Calculated properties

r2SCAN+rVV10 gives the etch step (*Ge)GeH2F + HF(g) + H2O(g) → *GeH + GeH2F2(g) + H2O(g) (HF breaking the last Ge-Ge back bond, with H2O as the proton's relay) on Ge(111), with one H on each top Ge atom (1.25 nm² cell) (remark: the saddle covers only part of the step) a Ge-F distance at the transition state (a bond that the reaction forms) of 1.81 Å, a O-H distance at the transition state (a bond that the reaction forms) of 1.04 Å, a Ge-H distance at the transition state (a bond that the reaction forms) of 2.73 Å, a fluorine–hydrogen separation in the transition state for the bond that breaks of 1.41 angstrom, an oxygen–hydrogen separation in the transition state for the bond that breaks of 0.99 angstrom and a scissile Ge–Ge bond length in the transition-state geometry of 3.32 angstrom.